DFT results

hexagonal TiAl2(10-10) (No. 194) (d_slab = 13.2 Å) was studied in r²SCAN, where its surface energy equals 1.6 J m⁻².